Computed values

Within r2SCAN+rVV10, tetrakis(dimethylamido)hafnium adsorbed on a full inhibitor layer of p-toluidine (bound by toluidine → C7H8N* + ½ H2; 2.0 per nm²), less one molecule per cell, on bare W(110) surface (1.48 nm² surface unit cell) is found to have a closest approach of the molecule's N to any surface W atom of 2.35 Å, a closest approach of the molecule's Hf to any surface W atom of 3.16 Å, a z(Hf, precursor) − z(top heavy atom, undisturbed layer) of 0.8 Å and a Bader net charge of the adsorbate of -0.28 e.